substrate-free HfO2 film with a thickness of 6 cation layers, cut parallel to the (001) plane of the polar Pca21 crystal, polar axis: c, cell: 1x2 (52 Å²), adsorbates: OH⁻ (positive face) and H⁺ (negative face), pairs per cell: 3
functional: one-shot HSE06 on r2SCAN+rVV10 orbitals and geometries
remark: not checked against measurements; sensitive to the arrangement of H; the k-mesh can miss a band edge
bulk-referenced electron affinity (positive polarization face): 1.93 eV
electron affinity of the P− face measured from the bulk EC: 1.20 eV